First-principles data

Formula  Symmetry  System  Theory  Result
orthorhombic SbSBr  Pnma  S_Sb^{0}, vs. pure elements, 24 atoms/cell  rVV10  defect formation energy 1.98 eV
MnFe3Co  Imm2  (100) surface, 3.6 Å film  PET-OMat-S (machine-learned potential)  surface energy 2.55 J/m²